Relaxed structures from a DFT study of interstitial C in SiC (F-43m)

They can include metastable forms and reference structures, such as a clean host or a free molecule. Learned potentials proposed many of the starting structures, and made any amorphous part.

A periodic cell (C109Si108, charge +2), relaxed in HSE06:
217
Lattice="0 13.0701 0 -13.0701 0 0 0 0 13.0701" pbc="T T T"
Si -8.695 0.004 0.001
Si -2.196 2.175 0.001
Si -13.066 4.375 0.001
Si -4.359 4.359 -0.001
Si -2.181 6.538 -0.001
Si -8.711 8.711 -0.001
Si -10.895 10.874 0.001
Si -6.532 10.889 -0.001
C -11.981 1.089 0.461
C -7.621 1.089 1.089
C -3.271 1.089 1.089
C -9.81 3.26 1.079
C -5.446 3.269 1.089
C -1.082 3.26 1.099
C -11.981 5.45 1.089
C -7.622 5.448 1.09
C -3.27 5.448 1.088
C -9.801 7.624 1.089
C -5.446 7.624 1.089
C -1.09 7.624 1.089
C -11.981 9.799 1.089
C -7.622 9.8 1.088
C -3.27 9.8 1.09
C -9.81 11.988 1.099
C -5.446 11.98 1.089
C -1.082 11.988 1.079
C -11.981 1.089 1.717
Si -2.196 0.004 2.177
Si -8.695 2.175 2.177
Si -4.363 2.181 2.181
Si -10.895 4.375 2.177
Si -6.532 4.359 2.179
Si -2.199 4.377 2.189
Si -8.711 6.538 2.179
Si -4.36 6.539 2.18
Si -0.003 6.542 2.181
Si -10.889 8.707 2.181
Si -6.531 8.71 2.18
Si -2.181 8.711 2.179
Si -13.066 10.874 2.177
Si -8.693 10.871 2.189
Si -4.359 10.889 2.179
Si -6.528 13.068 2.181
Si -0.155 2.334 2.409
Si -10.736 12.915 2.409
C -9.755 1.1 3.324
C -5.446 1.089 3.269
C -1.137 1.078 3.324
C -11.97 3.315 3.324
C -7.627 3.269 3.265
C -3.273 3.27 3.272
C -9.801 5.443 3.265
C -5.447 5.448 3.266
C -1.092 5.451 3.272
C -11.981 7.624 3.269
C -7.622 7.623 3.266
C -3.269 7.626 3.266
C -9.8 9.797 3.272
C -5.444 9.801 3.266
C -1.09 9.805 3.265
C -11.992 11.933 3.324
C -7.619 11.978 3.272
C -3.265 11.98 3.265
Si -10.882 2.188 4.399
Si -6.531 2.181 4.359
Si -2.224 2.19 4.403
Si -8.709 4.361 4.36
Si -4.364 4.365 4.361
Si -0.011 4.403 4.403
Si -10.889 6.539 4.359
Si -6.534 6.536 4.358
Si -2.187 6.543 4.361
Si -8.705 8.706 4.361
Si -4.358 8.712 4.358
Si -0.003 8.709 4.359
Si -10.88 10.846 4.403
Si -6.528 10.883 4.361
Si -2.182 10.888 4.36
Si -8.667 13.059 4.403
Si -4.361 13.067 4.359
Si -0.01 13.06 4.399
C -5.448 3.271 5.445
C -7.623 5.447 5.445
C -3.271 5.45 5.446
C -9.799 7.622 5.445
C -5.446 7.624 5.445
C -1.092 7.626 5.445
C -7.62 9.799 5.446
C -3.269 9.801 5.445
C -5.444 11.978 5.445
C -11.981 1.089 5.454
C -7.606 1.094 5.464
C -3.285 1.084 5.464
C -9.794 3.276 5.459
C -1.096 3.275 5.456
C -11.976 5.464 5.464
C -11.986 9.785 5.464
C -9.796 11.974 5.456
C -1.097 11.973 5.459
Si -8.704 2.183 6.545
Si -4.368 2.183 6.542
Si -0.005 2.183 6.544
Si -10.887 4.367 6.545
Si -6.533 4.362 6.535
Si -2.189 4.367 6.542
Si -8.708 6.537 6.535
Si -4.36 6.538 6.536
Si -0.004 6.546 6.542
Si -10.887 8.702 6.542
Si -6.532 8.711 6.536
Si -2.184 8.712 6.535
Si -8.703 10.881 6.542
Si -4.359 10.886 6.535
Si -0.004 10.882 6.545
Si -10.887 13.065 6.544
Si -6.524 13.066 6.542
Si -2.188 13.066 6.545
C -9.798 1.089 7.624
C -5.446 1.089 7.624
C -1.093 1.089 7.624
C -11.981 3.272 7.624
C -7.617 3.272 7.626
C -3.274 3.272 7.623
C -5.446 5.448 7.624
C -9.798 5.453 7.626
C -1.094 5.453 7.623
C -11.981 7.624 7.624
C -7.622 7.624 7.624
C -3.27 7.624 7.624
C -9.798 9.796 7.623
C -5.446 9.8 7.624
C -1.094 9.796 7.626
C -11.981 11.977 7.624
C -7.617 11.976 7.623
C -3.274 11.976 7.626
Si -10.887 2.183 8.704
Si -6.524 2.183 8.706
Si -2.188 2.183 8.703
Si -8.703 4.367 8.706
Si -4.359 4.362 8.714
Si -0.004 4.367 8.703
Si -10.887 6.546 8.706
Si -6.532 6.538 8.712
Si -2.184 6.537 8.714
Si -8.708 8.712 8.714
Si -4.36 8.711 8.712
Si -0.004 8.702 8.706
Si -10.887 10.882 8.703
Si -6.533 10.886 8.714
Si -2.189 10.881 8.706
Si -8.704 13.066 8.703
Si -4.368 13.066 8.706
Si -0.005 13.065 8.704
C -11.981 1.089 9.794
C -7.606 1.084 9.784
C -3.285 1.094 9.784
C -9.796 3.275 9.793
C -5.444 3.271 9.803
C -1.097 3.276 9.789
C -7.62 5.45 9.803
C -3.269 5.447 9.804
C -11.986 5.464 9.784
C -9.799 7.626 9.803
C -5.446 7.624 9.803
C -1.092 7.622 9.803
C -11.976 9.785 9.784
C -7.623 9.801 9.804
C -3.271 9.799 9.802
C -9.794 11.973 9.789
C -5.448 11.978 9.803
C -1.096 11.974 9.793
Si -8.667 2.19 10.845
Si -0.01 2.188 10.849
Si -10.88 4.403 10.845
Si -0.011 10.846 10.845
Si -10.882 13.06 10.849
Si -2.224 13.059 10.845
Si -4.361 2.181 10.889
Si -6.528 4.365 10.887
Si -2.182 4.361 10.889
Si -8.705 6.543 10.887
Si -4.358 6.536 10.891
Si -0.003 6.539 10.889
Si -10.889 8.709 10.889
Si -6.534 8.712 10.891
Si -2.187 8.706 10.887
Si -8.709 10.888 10.889
Si -4.364 10.883 10.887
Si -6.531 13.067 10.889
C -9.755 1.078 11.924
C -1.137 1.1 11.924
C -11.992 3.315 11.924
C -11.97 11.933 11.924
C -5.446 1.089 11.979
C -7.619 3.27 11.976
C -3.265 3.269 11.983
C -5.444 5.448 11.982
C -1.09 5.443 11.983
C -9.8 5.451 11.976
C -11.981 7.624 11.979
C -7.622 7.626 11.982
C -3.269 7.623 11.982
C -9.801 9.805 11.983
C -5.447 9.801 11.982
C -1.092 9.797 11.976
C -7.627 11.98 11.983
C -3.273 11.978 11.976
Si -10.737 2.334 12.839
Si -0.155 12.915 12.839
Si -6.528 2.181 13.067
Si -8.693 4.377 13.06
Si -10.889 6.542 13.067
Si -6.532 6.539 13.068
Si -4.36 8.71 13.068
Si -0.003 8.707 13.067
Si -2.199 10.871 13.06
Si -4.363 13.068 13.067

A periodic cell (C109Si108, charge +2), relaxed in HSE06:
217
Lattice="0 13.0701 0 -13.0701 0 0 0 0 13.0701" pbc="T T T"
C -1.078 7.568 1.041
C -1.1 12.037 1.041
C -11.974 1.099 1.081
C -7.622 1.089 1.085
C -3.276 1.102 1.08
C -9.796 3.266 1.084
C -5.453 3.269 1.084
C -1.089 3.267 1.084
C -11.973 5.432 1.08
C -7.626 5.446 1.085
C -3.274 5.436 1.081
C -9.805 7.626 1.087
C -5.451 7.619 1.086
C -11.988 9.813 1.096
C -7.624 9.802 1.087
C -3.26 9.792 1.096
C -9.797 11.986 1.086
C -5.443 11.979 1.087
Si -2.333 8.482 2.022
Si -12.915 11.122 2.022
Si -10.846 0.046 2.166
Si -6.539 0.003 2.175
Si -2.188 0.042 2.168
Si -13.065 2.187 2.173
Si -8.702 2.185 2.173
Si -4.366 2.188 2.173
Si -10.882 4.346 2.173
Si -6.546 4.349 2.173
Si -2.183 4.347 2.173
Si -13.06 6.492 2.168
Si -8.709 6.532 2.175
Si -4.403 6.488 2.166
Si -10.874 8.714 2.181
Si -6.542 8.71 2.175
Si -8.707 10.894 2.175
Si -4.375 10.89 2.181
C -9.785 1.107 3.271
C -5.464 1.107 3.262
C -1.089 1.097 3.267
C -11.977 3.267 3.267
C -7.624 3.267 3.267
C -3.272 3.267 3.267
C -9.785 5.427 3.262
C -5.464 5.427 3.271
C -1.089 5.437 3.267
C -11.933 7.568 3.256
C -7.624 7.623 3.267
C -3.315 7.568 3.278
C -1.089 9.174 3.267
C -9.799 9.802 3.267
C -5.449 9.802 3.267
C -1.089 10.43 3.267
C -11.933 12.037 3.278
C -7.624 11.982 3.267
C -3.315 12.037 3.256
Si -13.06 0.042 4.366
Si -8.709 0.003 4.359
Si -4.403 0.046 4.367
Si -10.882 2.188 4.36
Si -6.546 2.185 4.36
Si -2.183 2.187 4.361
Si -13.065 4.347 4.361
Si -8.702 4.349 4.36
Si -4.366 4.346 4.36
Si -10.846 6.488 4.367
Si -6.539 6.532 4.359
Si -2.188 6.492 4.366
Si -8.707 8.71 4.358
Si -4.375 8.714 4.352
Si -10.874 10.89 4.352
Si -6.542 10.894 4.358
Si -12.915 8.482 4.511
Si -2.333 11.122 4.511
C -7.626 1.089 5.448
C -9.796 3.269 5.45
C -5.453 3.266 5.45
C -1.089 3.267 5.449
C -7.622 5.446 5.448
C -9.797 7.619 5.448
C -5.443 7.626 5.446
C -11.988 9.792 5.438
C -7.624 9.802 5.446
C -3.26 9.813 5.437
C -9.805 11.979 5.446
C -5.451 11.986 5.448
C -11.973 1.102 5.453
C -3.274 1.099 5.452
C -11.974 5.436 5.452
C -3.276 5.432 5.453
C -1.1 7.568 5.493
C -1.078 12.037 5.493
Si -10.888 0.003 6.538
Si -6.542 0.004 6.542
Si -13.065 2.188 6.544
Si -8.711 2.178 6.54
Si -4.367 2.185 6.545
Si -10.881 4.349 6.545
Si -2.183 4.346 6.544
Si -6.537 4.357 6.54
Si -8.706 6.53 6.542
Si -4.361 6.532 6.538
Si -6.538 8.712 6.537
Si -8.711 10.892 6.537
Si -2.19 0.046 6.58
Si -13.059 6.488 6.58
Si -10.871 8.703 6.555
Si -2.175 8.714 6.552
Si -4.377 10.902 6.555
Si -0.004 10.89 6.552
C -9.801 1.088 7.625
C -5.45 1.089 7.627
C -1.084 1.107 7.641
C -11.976 3.269 7.63
C -7.624 3.267 7.626
C -3.272 3.266 7.63
C -9.799 5.446 7.627
C -5.447 5.447 7.625
C -1.094 5.427 7.641
C -11.978 7.619 7.629
C -7.623 7.625 7.625
C -3.269 7.626 7.621
C -9.8 9.804 7.626
C -5.448 9.801 7.626
C -1.089 9.802 7.627
C -11.98 11.979 7.621
C -7.626 11.98 7.625
C -3.27 11.986 7.629
Si -13.067 0.003 8.717
Si -8.712 0.001 8.714
Si -4.365 0.004 8.72
Si -10.886 2.178 8.714
Si -6.538 2.179 8.715
Si -2.183 2.185 8.724
Si -13.066 4.349 8.724
Si -8.71 4.355 8.715
Si -4.362 4.357 8.714
Si -10.883 6.53 8.72
Si -6.536 6.534 8.714
Si -2.181 6.532 8.716
Si -13.067 8.71 8.719
Si -8.71 8.711 8.716
Si -4.359 8.712 8.715
Si -10.889 10.892 8.715
Si -6.538 10.893 8.716
Si -2.181 10.894 8.719
C -11.977 1.089 9.8
C -7.624 1.088 9.802
C -3.271 1.089 9.804
C -9.8 3.267 9.802
C -5.448 3.267 9.802
C -1.089 3.267 9.802
C -11.977 5.446 9.804
C -7.624 5.447 9.802
C -3.271 5.446 9.8
C -9.801 7.625 9.803
C -5.448 7.625 9.8
C -1.089 7.623 9.802
C -11.98 9.802 9.802
C -7.624 9.802 9.802
C -3.268 9.802 9.802
C -9.801 11.98 9.8
C -5.448 11.98 9.803
C -1.089 11.982 9.802
Si -10.883 0.004 10.883
Si -6.536 0.001 10.89
Si -2.181 0.003 10.887
Si -13.066 2.185 10.88
Si -8.71 2.179 10.888
Si -4.362 2.178 10.889
Si -2.183 4.349 10.88
Si -10.886 4.357 10.889
Si -6.538 4.355 10.888
Si -13.067 6.532 10.887
Si -8.712 6.534 10.89
Si -4.365 6.53 10.883
Si -10.889 8.712 10.888
Si -6.538 8.711 10.887
Si -2.181 8.71 10.884
Si -13.067 10.894 10.884
Si -8.71 10.893 10.887
Si -4.359 10.892 10.888
C -9.799 1.089 11.976
C -5.447 1.088 11.979
C -1.094 1.107 11.962
C -11.976 3.266 11.973
C -7.624 3.267 11.978
C -3.272 3.269 11.973
C -9.801 5.447 11.979
C -5.45 5.446 11.976
C -1.084 5.427 11.962
C -11.98 7.626 11.983
C -7.626 7.625 11.978
C -3.27 7.619 11.975
C -9.8 9.801 11.978
C -5.448 9.804 11.978
C -1.089 9.802 11.976
C -11.978 11.986 11.975
C -7.623 11.98 11.978
C -3.269 11.979 11.983
Si -13.059 0.046 13.023
Si -2.19 6.488 13.023
Si -4.377 8.703 13.049
Si -10.871 10.902 13.049
Si -8.706 0.004 13.061
Si -4.361 0.003 13.065
Si -10.881 2.185 13.059
Si -6.537 2.178 13.064
Si -2.183 2.188 13.059
Si -13.065 4.346 13.059
Si -4.367 4.349 13.059
Si -8.711 4.357 13.064
Si -10.888 6.532 13.065
Si -6.542 6.53 13.061
Si -8.711 8.712 13.067
Si -0.004 8.714 13.051
Si -6.538 10.892 13.067
Si -2.175 10.89 13.051

A periodic cell (C109Si108, charge +1, net moment 1 μB), relaxed in HSE06:
217
Lattice="0 13.0701 0 -13.0701 0 0 0 0 13.0701" pbc="T T T"
Si -6.532 2.175 0
Si -8.716 8.716 0
Si -10.902 10.902 0.004
Si -4.346 13.059 0.004
C -1.089 11.981 0.434
C -12.009 1.083 1.073
C -7.624 1.086 1.088
C -3.238 1.083 1.103
C -9.803 3.266 1.088
C -5.444 3.266 1.089
C -1.089 3.276 1.088
C -11.978 5.446 1.088
C -7.624 5.446 1.088
C -3.27 5.446 1.088
C -9.803 7.625 1.089
C -5.444 7.625 1.088
C -1.089 7.615 1.088
C -12.009 9.808 1.103
C -7.624 9.805 1.088
C -3.238 9.808 1.073
C -9.81 11.981 1.088
C -5.438 11.981 1.088
C -1.089 11.981 1.742
Si -6.534 0 2.178
Si -8.716 2.175 2.176
Si -4.361 2.191 2.185
Si -0.007 2.199 2.185
Si -10.888 4.359 2.179
Si -6.538 4.356 2.178
Si -2.181 4.363 2.181
Si -13.067 6.528 2.181
Si -8.71 6.535 2.178
Si -4.36 6.532 2.179
Si -10.886 8.7 2.185
Si -6.532 8.716 2.176
Si -2.171 8.692 2.185
Si -8.714 10.891 2.178
Si -4.346 10.902 2.173
Si -10.902 13.059 2.173
Si -2.257 0.153 2.402
Si -12.991 10.738 2.402
C -9.814 1.085 3.26
C -5.446 1.091 3.269
C -11.976 3.272 3.268
C -7.627 3.265 3.263
C -3.27 3.277 3.276
C -9.797 5.445 3.265
C -5.451 5.446 3.265
C -1.089 5.446 3.27
C -11.978 7.614 3.276
C -7.621 7.626 3.263
C -3.272 7.62 3.268
C -9.802 9.801 3.269
C -5.433 9.806 3.26
C -11.95 11.98 3.322
C -7.624 11.981 3.264
C -3.297 11.982 3.322
C -1.074 1.178 3.361
C -1.103 9.713 3.361
Si -13.062 0.015 4.395
Si -8.714 0 4.354
Si -4.388 0.01 4.395
Si -10.889 2.181 4.358
Si -6.54 2.182 4.356
Si -2.185 2.236 4.414
Si -13.066 4.363 4.363
Si -8.711 4.356 4.355
Si -4.366 4.363 4.36
Si -10.882 6.528 4.36
Si -6.537 6.535 4.355
Si -2.182 6.529 4.363
Si -13.063 8.655 4.414
Si -8.708 8.709 4.356
Si -4.359 8.71 4.358
Si -10.86 10.882 4.395
Si -6.534 10.891 4.354
Si -2.186 10.876 4.395
C -7.627 1.09 5.441
C -9.799 3.268 5.443
C -5.452 3.27 5.444
C -11.973 5.445 5.447
C -7.624 5.446 5.443
C -3.274 5.446 5.447
C -9.796 7.621 5.444
C -5.449 7.623 5.443
C -7.621 9.801 5.441
C -11.97 1.098 5.463
C -3.274 1.101 5.459
C -1.084 3.298 5.476
C -1.094 7.593 5.476
C -11.973 9.79 5.459
C -3.278 9.793 5.463
C -9.787 11.983 5.46
C -5.46 11.979 5.46
C -1.089 11.981 5.455
Si -10.881 0.004 6.544
Si -6.545 0.003 6.538
Si -2.183 0.005 6.542
Si -13.065 2.19 6.545
Si -8.71 2.181 6.532
Si -4.368 2.188 6.542
Si -10.884 4.358 6.533
Si -6.538 4.358 6.534
Si -2.183 4.371 6.546
Si -13.065 6.52 6.546
Si -8.71 6.533 6.534
Si -4.364 6.533 6.533
Si -10.88 8.704 6.542
Si -6.538 8.71 6.532
Si -2.183 8.701 6.545
Si -13.065 10.886 6.542
Si -8.702 10.889 6.538
Si -4.367 10.887 6.544
C -9.792 1.093 7.625
C -5.455 1.093 7.622
C -1.089 1.094 7.623
C -11.972 3.276 7.625
C -7.624 3.269 7.623
C -3.276 3.276 7.622
C -9.797 5.446 7.623
C -5.451 5.446 7.623
C -1.089 5.446 7.623
C -11.972 7.616 7.622
C -7.624 7.623 7.623
C -3.276 7.616 7.625
C -9.792 9.798 7.622
C -5.455 9.798 7.625
C -1.089 9.797 7.623
C -11.976 11.981 7.623
C -7.624 11.981 7.623
C -3.272 11.981 7.623
Si -13.065 0.005 8.705
Si -8.702 0.003 8.708
Si -4.367 0.004 8.703
Si -10.88 2.188 8.705
Si -6.538 2.181 8.714
Si -2.183 2.19 8.701
Si -13.065 4.371 8.7
Si -8.71 4.358 8.712
Si -4.364 4.358 8.713
Si -10.884 6.533 8.713
Si -6.538 6.533 8.712
Si -2.183 6.52 8.7
Si -13.065 8.701 8.701
Si -8.71 8.71 8.714
Si -4.368 8.704 8.705
Si -10.881 10.887 8.703
Si -6.545 10.889 8.708
Si -2.183 10.886 8.705
C -11.973 1.101 9.787
C -7.621 1.09 9.806
C -3.278 1.098 9.784
C -9.796 3.27 9.802
C -5.449 3.268 9.803
C -1.094 3.298 9.77
C -11.973 5.446 9.8
C -7.624 5.446 9.803
C -3.274 5.445 9.8
C -9.799 7.623 9.803
C -5.452 7.621 9.802
C -1.084 7.593 9.77
C -11.97 9.793 9.784
C -7.627 9.801 9.806
C -3.274 9.79 9.787
C -9.787 11.979 9.786
C -5.46 11.983 9.786
C -1.089 11.981 9.792
Si -13.063 2.236 10.832
Si -2.185 8.655 10.832
Si -10.86 0.01 10.852
Si -6.534 0 10.893
Si -2.186 0.015 10.851
Si -8.708 2.182 10.89
Si -4.359 2.181 10.888
Si -10.882 4.363 10.887
Si -6.537 4.356 10.892
Si -2.182 4.363 10.884
Si -13.066 6.529 10.884
Si -8.711 6.535 10.892
Si -4.366 6.528 10.887
Si -10.889 8.71 10.888
Si -6.54 8.709 10.89
Si -13.062 10.876 10.851
Si -8.714 10.891 10.893
Si -4.388 10.882 10.852
C -1.103 1.178 11.886
C -1.074 9.713 11.886
C -11.95 11.982 11.924
C -3.297 11.98 11.924
C -9.802 1.091 11.977
C -5.433 1.085 11.986
C -11.978 3.277 11.971
C -7.621 3.265 11.983
C -3.272 3.272 11.979
C -9.797 5.446 11.981
C -5.451 5.445 11.981
C -1.089 5.446 11.976
C -11.976 7.62 11.979
C -7.627 7.626 11.983
C -3.27 7.614 11.971
C -9.814 9.806 11.986
C -5.446 9.801 11.977
C -7.624 11.981 11.982
Si -12.991 0.153 12.844
Si -2.257 10.738 12.844
Si -8.714 0 13.068
Si -10.886 2.191 13.061
Si -2.171 2.199 13.062
Si -13.067 4.363 13.065
Si -8.71 4.356 13.069
Si -4.36 4.359 13.068
Si -10.888 6.532 13.068
Si -6.538 6.535 13.069
Si -2.181 6.528 13.065
Si -4.361 8.7 13.061
Si -0.007 8.692 13.062
Si -6.534 10.891 13.068
